LAK on r2SCAN geometries predicts that a Ga atom (bonded to 4 O; 3.54 Å from the defect) at interstitial H (charge -1; as H on metal; nearest metals Ga at 1.6 Å, Zn at 2.2 Å, Zn at 2.8 Å, Ga at 2.9 Å and Ga at 3.0 Å) in amorphous gallium zinc oxide with an atomic Ga:Zn ratio of 5:1 (remark: such values missed their lab check; a learned potential made the glass; usually not the lowest form at this charge; the sign means little, as η is near 1) has a quadrupole coupling C_Q of ⁷¹Ga of 18.3 MHz. HSE06 on r2SCAN geometries gives a Ga atom (bonded to 4 O; 3.67 Å from the defect) at an O vacancy (charge +2; the missing O was bonded to 1 In and 2 Ga; nearest metals In at 2.1 Å, Ga at 2.2 Å, Ga at 2.4 Å, Ga at 3.0 Å and Ga at 3.7 Å) in amorphous indium gallium oxide with an atomic In:Ga ratio of 1:2 (remark: such values missed their lab check; a learned potential made the glass; includes a lasting rearrangement of the glass) a quadrupole coupling C_Q of ⁷¹Ga of -13.5 MHz. r²SCAN predicts that a Ga atom (with a share of the trapped electrons; neighbours O at 1.90, 2.07 and 2.23 Å; nearest metal Ga at 2.99 Å; 1.5 Å from the defect) at an O vacancy (charge 0; the missing O was bonded to 3 Ga; nearest metals Ga at 1.5 Å, Ga at 2.0 Å, Ga at 2.1 Å, In at 3.5 Å and Ga at 3.7 Å) in amorphous indium gallium oxide with an atomic In:Ga ratio of 1:5 (remark: such values missed their lab check; a learned potential made the glass; the sign means little, as η is near 1) has a quadrupole coupling C_Q of ⁷¹Ga of 29.8 MHz and a field-gradient asymmetry η of 0.97. HSE06 on r2SCAN geometries gives a Ga atom (bonded to 4 O; 3.29 Å from the defect) at an O vacancy holding one H (charge +1; as H on metal; the missing O was bonded to 3 Ga; nearest metals Ga at 1.9 Å, Ga at 2.2 Å, Ga at 2.2 Å, Ga at 3.2 Å and Ga at 3.4 Å) in amorphous Ga₂O₃ (remark: such values missed their lab check; a learned potential made the glass) a quadrupole coupling C_Q of ⁷¹Ga of 8.8 MHz. r²SCAN predicts that a Ga atom (bonded to 5 O at 1.83 to 2.08 Å) in amorphous gallium zinc oxide with an atomic Ga:Zn ratio of 2:1 (pristine structure from quench run 3) (remark: such values missed their lab check; a learned potential made the glass) has a quadrupole coupling C_Q of ⁷¹Ga of -17.2 MHz and a field-gradient asymmetry η of 0.23.